{"compound": "Ba2ZrPbO6", "space_group": "P4/mmm", "system": "+1.2% biaxial strain in the (001) plane", "method": "GGA-PBEsol", "lowest zone-centre optic mode frequency (negative when imaginary) [cm-1]": 58.81}
{"compound": "AuCu3-type Sn₃Th", "system": "-3% biaxial strain in the (001) plane", "method": "r²SCAN", "lowest zone-centre optic mode frequency (negative when imaginary) [cm-1]": 65.03}
{"compound": "magnesium metagermanate", "space_group": "R3̄", "system": "on the lattice of MgSiO3", "experiment": "unstrained MgGeO3 (phase not stated): refractive index 1.741 (at 589 nm, least principal value)", "method": "GGA-PBE", "lowest zone-centre optic mode frequency (negative when imaginary) [cm-1]": 211.7, "direction-averaged optical dielectric constant": 3.443, "isotropically averaged refractive index n(λ → ∞)": 1.856, "Δn (n_e − n_o)": -0.060}
{"compound": "ordered HfPtS₃.₅Se₀.₅", "space_group": "Cm", "method": "PET-MAD-S 1.6 (machine-learned potential)", "lowest zone-centre optic mode frequency (negative when imaginary) [cm-1]": 35.43}
{"compound": "InTe", "system": "sheet", "method": "PW91", "lowest zone-centre optic mode frequency (negative when imaginary) [cm-1]": 29.63}
{"compound": "Sr₂CsAsI₂", "space_group": "P6̄m2", "method": "PET-MAD-S 1.6 (machine-learned potential)", "lowest zone-centre optic mode frequency (negative when imaginary) [cm-1]": 40.80}
{"compound": "Al₃PAs₂", "space_group": "I4̄m2", "method": "GGA-PBEsol", "lowest zone-centre optic mode frequency (negative when imaginary) [cm-1]": 88.48, "direction-averaged optical dielectric constant": 9.149, "isotropically averaged refractive index n(λ → ∞)": 3.025}
{"compound": "ordered Mg₀.₅Zn₀.₅HfO₃", "space_group": "Pmc2₁", "method": "SevenNet-l3i5+D3(BJ) (machine-learned potential)", "lowest zone-centre optic mode frequency (negative when imaginary) [cm-1]": -44.03}
{"compound": "Zn₄MgCaAs₄", "space_group": "P2/m", "method": "PET-OMAD-S (machine-learned potential)", "lowest zone-centre optic mode frequency (negative when imaginary) [cm-1]": 60.72}
{"compound": "ordered GaTe₀.₅Se₀.₅", "space_group": "P6̄m2", "system": "at 2 GPa", "method": "LDA", "lowest zone-centre optic mode frequency (negative when imaginary) [cm-1]": 19.80}
{"compound": "Sr₄Sb₂O", "space_group": "I4/mmm", "system": "on the lattice of Ba4Sb2O", "method": "GGA-PBE", "lowest zone-centre optic mode frequency (negative when imaginary) [cm-1]": -91.99}
{"compound": "VTaSe₅", "space_group": "Pm", "method": "PET-MAD-S 1.6 (machine-learned potential)", "lowest zone-centre optic mode frequency (negative when imaginary) [cm-1]": 55.99}